* Si₂Cl₆ adsorbed on aminated monoclinic HfO₂(001), with 3.8 bridging NH₂ and 3.8 bridging OH per nm², molecular adsorption, coverage 0.95 nm⁻²: r2SCAN+rVV10 (remark: the surface is metastable, as it has a lower form) shortest interfacial Cl-Hf bond, adsorbate Cl to substrate Hf 2.79 Å, shortest interfacial Si-O bond, adsorbate Si to substrate O 1.67 Å, d_min(H···Cl) for N-H···Cl hydrogen bonds donated by the surface 2.21 Å, largest change in silicon-chlorine bond length on adsorption 0.310 Å, largest change in Si-Si bond length on adsorption 0.045 Å